Formula  System  Method  Remark  50 eV total electron ionisation (EI) cross-section [Å²]  70 eV total electron ionisation (EI) cross-section [Å²]  100 eV total electron ionisation (EI) cross-section [Å²]  200 eV total electron ionisation (EI) cross-section [Å²]  500 eV total electron ionisation (EI) cross-section [Å²]  1000 eV total electron ionisation (EI) cross-section [Å²]
gaseous Cu(NMe2)2  name: bis(dimethylamido)copper  binary-encounter-Bethe (BEB) theory on G0W0 levels//ωB97X-D3(BJ)  not checked against measurements  20.1  21.5  21.3  17.7  11.0  6.87
gaseous Li(Me-amd)  name: (N,N'-dimethylacetamidinato)lithium  binary-encounter-Bethe (BEB) theory on G0W0 levels//ωB97X-D3(BJ)  not checked against measurements  18.1  18.8  18.2  14.2  8.29  5.01
gaseous TaMeCl3  name: trichloro(methyl)tantalum  binary-encounter-Bethe (BEB) theory on G0W0 levels//ωB97X-D3(BJ)  not checked against measurements  17.8  18.4  17.6  13.6  7.81  4.69
gaseous MoO2(acac)  name: (acetylacetonato)dioxomolybdenum  binary-encounter-Bethe (BEB) theory on G0W0 levels//ωB97X-D3(BJ)  not checked against measurements  20.7  22.6  22.6  18.8  11.5  7.05
gaseous InMe(OEt)  name: ethoxo(methyl)indium  binary-encounter-Bethe (BEB) theory on G0W0 levels//ωB97X-D3(BJ)  not checked against measurements  15.0  16.0  15.6  12.7  7.65  4.70
gaseous InMe2(iPr-amd)  name: (N,N'-diisopropylacetamidinato)dimethylindium  binary-encounter-Bethe (BEB) theory on Hartree-Fock orbitals with an ωB97M-V threshold  not checked against measurements  31.8  34.0  33.4  26.8  15.9  9.72
gaseous RhH(chd)  name: (1,3-cyclohexadiene)hydridorhodium  binary-encounter-Bethe (BEB) theory on G0W0 levels//ωB97X-D3(BJ)  not checked against measurements  23.0  24.0  23.2  18.4  10.8  6.54
gaseous Ir(allyl)(CO)  name: (allyl)(carbonyl)iridium  binary-encounter-Bethe (BEB) theory on G0W0 levels//ωB97X-D3(BJ)  not checked against measurements  18.7  19.5  18.9  15.0  8.89  5.40
gaseous HfCpMe2  name: (cyclopentadienyl)dimethylhafnium  binary-encounter-Bethe (BEB) theory on G0W0 levels//ωB97X-D3(BJ)  not checked against measurements  23.9  24.7  23.5  18.2  10.5  6.32
gaseous AlEt2  name: diethylaluminium  binary-encounter-Bethe (BEB) theory on G0W0 levels//ωB97X-D3(BJ)  not checked against measurements  16.0  16.4  15.5  11.8  6.68  4.00
gaseous SiH2(py)  name: dihydrido(pyridine)silicon  binary-encounter-Bethe (BEB) theory on G0W0 levels//ωB97X-D3(BJ)  not checked against measurements  17.8  18.3  17.3  13.3  7.66  4.60
gaseous Ni(dmap)  name: (1-dimethylamino-2-propoxo)nickel  binary-encounter-Bethe (BEB) theory on G0W0 levels//ωB97X-D3(BJ)  not checked against measurements  21.9  23.6  23.7  19.9  12.5  7.81
gaseous HfCpF2  name: (cyclopentadienyl)difluorohafnium  binary-encounter-Bethe (BEB) theory on G0W0 levels//ωB97X-D3(BJ)  not checked against measurements  16.6  17.9  17.7  14.6  8.83  5.43
gaseous GeMe(NH2)2  name: diamido(methyl)germanium  binary-encounter-Bethe (BEB) theory on G0W0 levels//ωB97X-D3(BJ)  not checked against measurements  12.4  12.9  12.4  9.63  5.56  3.34